Computed values

| Formula | System | Theory | Remark | Result |
|---|---|---|---|---|
| F_Mo in MoSi2(110) (tetragonal, Mo/Si termination, site depth 2.3 Å) | off-site relaxation of F | rev-vdW-DF2 | - | signed vertical distance of F above the clean slab's top atoms -2.27 angstrom; off-center displacement of F 1.17 angstrom; distance between F and the closest Si atom 1.71 angstrom; partial charge on F from Bader analysis -0.93 e; maximum host-atom displacement 0.49 angstrom |
| F substituting for one Sc atom at a depth of 2.6 Å in Sc-terminated ScSi(010) | axes c < a < b, F relaxes off the site | rev-vdW-DF2 | - | signed vertical distance of F above the clean slab's top atoms -3.46 angstrom; off-center displacement of F 2.14 angstrom; distance between F and the closest Sc atom 2.17 angstrom; distance between F and the closest Si atom 2.53 angstrom; partial charge on F from Bader analysis -0.85 e; maximum host-atom displacement 0.26 angstrom |
| F in place of one Ti atom 1.1 Å below the Si/Ti-terminated Ti5Si3(0001) surface | F relaxes off the site | rev-vdW-DF2 | a whole plane shifted sideways, so it may depend on the slab's size; metastable, as the impurity lies over 1 eV lower away from the site | signed vertical distance of F above the clean slab's top atoms 0.83 angstrom; off-center displacement of F 1.96 angstrom; distance between F and the closest Ti atom 2.10 angstrom; partial charge on F from Bader analysis -0.80 e; maximum host-atom displacement 1.16 angstrom |
| one F-for-Si substitution 0.6 Å deep in C54-type TiSi2(111) with Si termination | indexed with a < b < c, F off-site after relaxation | rev-vdW-DF2 | the clean surface is partly reconstructed | signed vertical distance of F above the clean slab's top atoms -0.30 angstrom; off-center displacement of F 1.17 angstrom; distance between F and the closest Ti atom 2.00 angstrom; partial charge on F from Bader analysis -0.77 e; maximum host-atom displacement 0.28 angstrom |
| F substituting for one Si atom at a depth of 3.2 Å in Si-terminated Mo3Si(110) | - | rev-vdW-DF2 | - | signed vertical distance of F above the clean slab's top atoms -3.36 angstrom; off-center displacement of F 0.77 angstrom; distance between F and the closest Mo atom 2.20 angstrom; partial charge on F from Bader analysis -0.78 e; maximum host-atom displacement 0.15 angstrom |
| F-doped Ti(0001) (one substitutional dopant, site 4.5 Å below the surface) | off-site relaxation of F | rev-vdW-DF2 | magnetic, but relaxed without spin | signed vertical distance of F above the clean slab's top atoms -3.43 angstrom; off-center displacement of F 1.86 angstrom; distance between F and the closest Ti atom 2.14 angstrom; partial charge on F from Bader analysis -0.88 e; maximum host-atom displacement 0.24 angstrom |
| F_Si defect in the topmost plane of the Si-terminated (021) surface of ZrSi2 | axes c < a < b, F relaxes off the site | rev-vdW-DF2 | - | signed vertical distance of F above the clean slab's top atoms 0.34 angstrom; off-center displacement of F 1.74 angstrom; distance between F and the closest Zr atom 2.19 angstrom; partial charge on F from Bader analysis -0.77 e; maximum host-atom displacement 0.17 angstrom |
| atomic F adsorbate on the IrAl (110) facet terminated by both Al and Ir | most favorable site, 2.0 F atoms nm⁻² | rev-vdW-DF2 | has an imaginary mode, so a lower structure may lie near | signed vertical distance of F above the clean slab's top atoms 2.18 angstrom; distance between F and the closest Al atom 1.69 angstrom; partial charge on F from Bader analysis -0.85 e |